Computed values

formula	symmetry	method	remark	bulk modulus [GPa]
ordered In$_{0.25}$Al$_{0.75}$As$_{0.25}$Sb$_{0.75}$	R3m, No. 160	LDA	-	57
VRh	Pm$\bar{3}$m, No. 221	HSE06	doubtful: the cell is unstable against strain in DFT	187
Zn7P	Fm-3m	PET-MAD-S 1.6 (machine-learned potential)	-	80
ZrV3C4	Pm-3m	PBEsol	-	285
Ca$_4$BiSe$_2$I	I4/mmm, No. 139	LDA	-	44
Ga$_2$AlP$_2$Sb	P3m1, No. 156	PBEsol	-	70
Sr$_2$Mg$_2$ZnAg$_3$Si$_4$	Cm, No. 8	PET-MAD-S 1.6 (machine-learned potential)	-	60
SrCaAuAs	F$\bar{4}$3m, No. 216	PBEsol	-	52
Rb2ZnH4	I4/mmm	PBEsol	-	20
Ti$_2$AgCu	P4mm, No. 99	PBEsol	-	140
TiMoSSe3	P3m1	rVV10	-	46
ordered MnCoHf$_{0.5}$Zr$_{0.5}$Si$_2$	C222, No. 21	PBEsol	-	196
CsKRb2Li4Te4	I4mm	PBEsol	-	19
Ag4Au2TaNbS8	P-4m2	PET-MAD-S 1.6 (machine-learned potential)	-	25
MgRh$_5$	P$\bar{6}$2m, No. 189	HSE06	-	220
Nb$_4$PdAg	Cmmm, No. 65	PBEsol	-	185
W$_3$Ru$_5$	P$\bar{6}$m2, No. 187	PET-OMAD-S (machine-learned potential)	-	330
CsIF	I4/mmm, No. 139	PBEsol	-	18
Sr$_2$HgI$_4$	R$\bar{3}$m, No. 166	rVV10	-	13
Bi$_2$O$_2$Se	I4/mmm, No. 139	PBEsol	-	88
ordered Cd$_{0.5}$Mg$_{0.5}$S$_{0.25}$Se$_{0.75}$	P3m1, No. 156	PET-OMAD-S (machine-learned potential)	-	51
AgBS$_2$	I$\bar{4}$2d, No. 122	PBEsol	-	105
monoclinic La2TeSeS	P2/m, No. 10	HSE06+D3(BJ)	-	35
In$_4$NPSb$_2$	I$\bar{4}$, No. 82	PET-OMat-S (machine-learned potential)	-	53